formula, space group, system, functional, remark, result
chromium iron aluminum carbide (CrFe2AlC), "P4/mmm, no. 123", -, r2SCAN+rVV10, -, density of electronic states g(E) within roughly 0.4 eV on either side of the Fermi level 0.702 states/eV per atom; spin polarization ratio near the Fermi energy -39.72 %; maximum local spin moment 2.031 Bohr magnetons
Al, -, "(0001) surface slab, approx. thickness 14 Å, Ti instead of the outermost Al", PBEsol, -, density of electronic states g(E) within roughly 0.2 eV on either side of the Fermi level 0.951 states/eV per atom; spin polarization ratio near the Fermi energy 8.14 %; maximum local spin moment 0.531 Bohr magnetons
aluminum nitride (AlN), -, "substitutional vanadium on the Al site, 1 of 36 replaced", r2SCAN+rVV10, -, total magnetic moment per cell 2 Bohr magnetons; maximum local spin moment 1.571 Bohr magnetons
Pt4Cu intermetallic, "I4/m, no. 87", -, MACE-MPA-0 (machine-learned potential), -, B_0 227 GPa
Li2MnTeO6, C2, "neutral O vacancy (site 3 of 3), 30-atom cell, from the pure elements", r2SCAN+rVV10, doubtful: it includes the strain energy of another functional's geometry, energy of formation 2.62 eV
Mn2TiS4, C2/m, -, HSE06, -, density of electronic states g(E) within roughly 0.2 eV on either side of the Fermi level 0.249 states/eV per atom; spin polarization ratio near the Fermi energy 70.70 %; maximum local spin moment 3.879 Bohr magnetons
strontium palladium fluoride (SrPdF6), "R-3, no. 148", "neutral Sr self-interstitial (Sr_{i}), 32-atom simulation cell", r2SCAN, -, largest host-atom relaxation distance 0.996 Å
magnesium mercury zinc sulfide (Mg2HgZnS4), "P3m1, no. 156", "(11-20)-oriented surface, 8.0 Å thin film", HSEsol, -, electron affinity 3.70 eV
CsLiTeCl6, "P312, no. 149", "(11-20)-oriented surface, 9.9 Å thin film", HSE03, -, "calculated direct gap E_g,dir 2.263 eV"
PtPdZn4, -, "(100) film, about 8 Å thick (on the ordered crystal's own axes), with Ag for the outermost Zn", HSE06, -, density of electronic states g(E) within roughly 0.2 eV on either side of the Fermi level 0.232 states/eV per atom
nickel rhenium oxide (NiRe2O8), "P-3m1, no. 164", "neutral missing Re atom (v_{Re}), 33-atom simulation cell", r2SCAN+rVV10, -, total magnetic moment per cell 7 Bohr magnetons; maximum local spin moment 1.711 Bohr magnetons
Sc2Au3Ag intermetallic, "P4mm, no. 99", "(110)-oriented surface, 5.0 Å thin film", r2SCAN, -, mean NN distance 2.795 Å; slab thickness d between the centres of the outermost atoms 2.527 Å; minimum interatomic distance 2.773 Å
Ta12Cr, R-3m, "(10-11) surface, 13.8 Å film", r2SCAN, -, mean NN distance 2.682 Å; slab thickness d between the centres of the outermost atoms 13.02 Å; minimum interatomic distance 2.520 Å
MgCuInTe3, Cm, -, r2SCAN, -, conduction-band effective mass 0.12 mₑ
PtNi5Al6 intermetallic, "Cmmm, no. 65", "neutral missing Ni atom (v_{Ni}) (site 3 of 3), 36-atom simulation cell", r2SCAN+rVV10, -, density of electronic states g(E) within roughly 0.4 eV on either side of the Fermi level 0.399 states/eV per atom
Rh6TiAl intermetallic, "Pmm2, no. 25", -, r2SCAN-L, -, calculated bandgap 0.00 eV
CsRb3C4O4, "Amm2, no. 38", -, MACE-MPA-0 (machine-learned potential), doubtful: the cell and its end members may not have kept one structure, energy relative to the composition-weighted average of CsCO and RbCO in their I4/mmm forms 6.657 meV/atom
zinc lead titanium nitride (ZnPbTi4N2), "P-6m2, no. 187", "neutral missing N atom (v_{N}), 32-atom simulation cell", r2SCAN+rVV10, -, density of electronic states g(E) within roughly 0.4 eV on either side of the Fermi level 0.604 states/eV per atom
zirconium tantalum silicide (ZrTa2Si2), "P4/mbm, no. 127", "substitutional Hf on the Zr site (Hf_{Zr}), 1 of 6 replaced", SCAN+rVV10, doubtful: it includes the strain energy of another functional's geometry, energy of substitution -0.02 eV
Sr2CuSi2O7, "P-42_1m, no. 113", "substitutional N on the O site (N_{O}) (site 1 of 3), dopant: N, 7.14%", r2SCAN, -, total magnetic moment per cell 3 Bohr magnetons; maximum local spin moment 0.742 Bohr magnetons
Pa, I4/mmm, "Zr substituting for Pa, 1 in 32", r2SCAN, -, cell length a 3.922 Å; unit-cell edge length c 3.172 Å; mean dopant–neighbour distance over the 10 closest atoms 3.206 Å; change in cell volume per atom -0.193 %
MgYScAl intermetallic, "F-43m, no. 216", "neutral Al-on-Y antisite defect (Al_{Y}), 32-atom simulation cell", HSE06, -, density of electronic states g(E) within roughly 0.4 eV on either side of the Fermi level 0.506 states/eV per atom
CrPd3Au intermetallic, "C2/c, no. 15", -, MACE-MPA-0 (machine-learned potential), not the ground state, B_0 145 GPa
Ga6P5Sb, "P3m1, no. 156", "substitutional Zn on the Ga site (Zn_{Ga}) (site 3 of 6), 1 of 18 replaced", r2SCAN, -, cell length a 3.899 Å; unit-cell edge length c 19.57 Å; mean dopant–neighbour distance over the 4 closest atoms 2.375 Å; change in cell volume per atom -0.475 %